Simulation summary

Within r2SCAN with HSE06 band edges, a Se-on-Zn antisite (Se<sub>Zn</sub>) in Zn<sub>8</sub>TeSe<sub>7</sub> (F-43m) (site 16e at 0.13 0.13 0.13) is found to have a transition level above valence band (-1/-2) of 1.73 eV and a transition level below conduction band (-1/-2) of 0.39 eV. Within r²SCAN, the PdCaSi(001) surface (P2<sub>1</sub>/c) (Si termination above Ca) is found to have a tensile surface stress averaged over directions of 1.5 N/m. the CuAs<sub>2</sub>O<sub>6</sub>(100) surface (C2/c) (half a layer of Cu termination above O, from the bulk band edges) was studied in r²SCAN, where its electron affinity equals 5.50 eV. Within HSE06, MoTaS<sub>4</sub> (Pm) is found to have a calculated layer band gap of 0.69 eV. Sb at the Sn position (Sb<sub>Sn</sub>) in chalcopyrite SnMgAs<sub>2</sub> was studied in DD-RSH-CAM, where its transition level above valence band (+1/0) equals 1.40 eV and its transition level below conduction band (+1/0) equals 0.06 eV. Within r2SCAN with HSE06 band edges, S on N's site in AlN (P42/mnm) (in the growth that favours it most) (remark: further charges may be stable) is found to have a formation energy with Fermi level at valence band top (charge +1) of -1.45 eV and a formation energy with Fermi level at valence band top (charge -1) of 8.96 eV. Within r²SCAN, layered perovskite Sr2RuO4 (I4/mmm) is found to have a site moments (Ru) of 1.09 μB. A small electron polaron in SrTe<sub>3</sub>O<sub>8</sub> (P4<sub>2</sub>/m) was studied in r²SCAN, where its trapping energy equals 0.70 eV, its level below conduction band equals 1.79 eV and its distortion energy equals 1.09 eV. Within PBE0, La on Hf's site next to Sr on Hf's site in monoclinic HfO2 (P21/c) (remark: the host may rearrange around La_Hf–Sr_Hf(0); the host may rearrange around Sr_Hf(0)) is found to have a binding energy (positive if they attract) (La_Hf(0) + Sr_Hf(0) → La_Hf–Sr_Hf(0)) of 0.72 eV. Within r²SCAN, a random solid solution of AgIn<sub>x</sub>Al<sub>1−x</sub>O<sub>2</sub> (x = 0.9) (R-3m) is found to have a formation energy of -1.32 eV per atom. Within r2SCAN with HSE06 band edges, a Si monovacancy (V<sub>Si</sub>) in Li<sub>2</sub>Rb<sub>2</sub>SiO<sub>4</sub> (P-1) (in the growth that favours it most) (remark: further charges may be stable) is found to have a formation energy with Fermi level in mid gap of 3.00 eV. The Ge–C complex (Ge<sub>Ga</sub>–C<sub>O</sub>) in beta-Ga<sub>2</sub>O<sub>3</sub> was studied in HSE06 (remark: C_O–Ge_Ga(+5) may not be converged; the host may rearrange around C_O–Ge_Ga(+5)), where its transition level above valence band (+5/+1) equals 1.76 eV and its transition level below conduction band (+5/+1) equals 2.42 eV. Within r²SCAN, the orthorhombic MgSiO<sub>3</sub> perovskite(001) surface (2 O termination above O) is found to have a surface energy of 1.20 J/m². An In-on-Ba antisite (In<sub>Ba</sub>) in In<sub>2</sub>BaSe<sub>4</sub> (Fddd) (site 8a at 0.12 0.12 0.12) was studied in r2SCAN+rVV10 with HSE06 band edges, where its unpaired electrons (charge +1) equals 0.00, its unpaired electrons (charge 0) equals 1 and its unpaired electrons (charge -1) equals 0.00. Within r²SCAN, the PtCaSi(001) surface (Pnma) (Ca termination above Pt) is found to have a work function of 2.12 eV. Within r²SCAN, the Cu_W–W_Cu double antisite in triclinic WCuO<sub>4</sub> (charge: 0) is found to have an energy to exchange two nearby atoms of 3.23 eV. F at the Se position (F<sub>Se</sub>) in Zn<sub>3</sub>Te<sub>2</sub>Se (Cc) was studied in DD-RSH-CAM, where its transition level above valence band (+1/-1) equals 1.71 eV and its transition level below conduction band (+1/-1) equals 1.01 eV. Within r2SCAN with HSE06 band edges, Cu vacancy in Cu3AsS4 (I-42m) (site 2a at 0 0 0) is found to have a transition level above valence band (0/-1) of 0.03 eV and a transition level below conduction band (0/-1) of 0.70 eV. A S-on-As antisite (S<sub>As</sub>) in CuGeAsS (R3m) (in the growth that favours it most) was studied in r2SCAN with HSE06 band edges (remark: further charges may be stable), where its formation energy with Fermi level in mid gap equals 1.11 eV. the Rh<sub>5</sub>Ta<sub>4</sub>Sb<sub>5</sub>(110) surface (I-4) (Rh termination above TaSb, from the bulk band edges) was studied in r²SCAN, where its electron affinity equals 3.57 eV. A Sb-on-Mg antisite (Sb<sub>Mg</sub>) in MgBa<sub>3</sub>Sb<sub>2</sub>O<sub>9</sub> (P6<sub>3</sub>/mmc) (in the growth that favours it most) was studied in r2SCAN with HSE06 band edges (remark: further charges may be stable), where its formation energy with Fermi level in mid gap equals 0.23 eV. A Ni interstitial (Ni<sub>i</sub>) in 3C-SiC (F-43m) was studied in HSE06 (remark: further charges may be stable), where its transition level above valence band (+1/0) equals 0.66 eV and its transition level below conduction band (+1/0) equals 1.57 eV. Within HSE06, the InKTe<sub>2</sub>(100) surface (I4/mcm) (Te termination above KIn, from the bulk band edges) is found to have an ionization energy of 5.81 eV. Within r²SCAN, Sr3Sc2O6 (I4/mmm) is found to have a calculated band gap of 3.03 eV.